HSE06 + transition-state theory with r2SCAN prefactors gives an interstitial H2 in amorphous InGaZnO_x (In:Ga:Zn = 1:1:4) (mean over sites beside voids) (remark: a learned potential made the glass; not checked against measurements) a log10 of the lowest-barrier reaction rate (per second) from H2 to metal-bound H and hydroxyl at 100 °C in charge state 0 of 7.5, a log10 of the lowest-barrier reaction rate (per second) from H2 to metal-bound H and hydroxyl at 250 °C in charge state 0 of 8.8 and a log10 of the lowest-barrier reaction rate (per second) from H2 to metal-bound H and hydroxyl at 400 °C in charge state 0 of 9.5.

DD-PBE0 + transition-state theory with r2SCAN prefactors gives oxygen vacancy in amorphous indium–zinc oxide (In:Zn atomic ratio 1:1) (mean over sites) (remark: a learned potential made the glass; not checked against measurements; only 8 of 28 sites gave a value; in r2SCAN it would probably ionise first at most sites; a larger cell would probably lower r2SCAN's barrier at most sites) a base-10 logarithm of the transition-state-theory rate (per second) for the lowest-barrier vacancy hop, q = 0, 100 °C of -12.9, a base-10 logarithm of the transition-state-theory rate (per second) for the lowest-barrier vacancy hop, q = 0, 250 °C of -5.4 and a base-10 logarithm of the transition-state-theory rate (per second) for the lowest-barrier vacancy hop, q = 0, 400 °C of -1.2.